- a-InGaZnO4 model prepared by cooling at 3 K/ps, O atom (bonded to 2 Ga and 1 Zn; 3.34 Å from the defect) at an O vacancy holding one H (charge -1; as H on metal; the missing O was bonded to 1 Ga and 3 Zn; nearest metals Zn at 2.0 Å, Ga at 2.0 Å, In at 2.1 Å, Zn at 2.8 Å and Ga at 2.9 Å): HSE06 on r²SCAN geometries (remark: such values missed their lab check; a learned potential made the glass; metals trap two of the electrons, and in HSE06 such forms are almost never as stable as charge +1) oxygen-17 quadrupolar coupling C_Q 5.22 MHz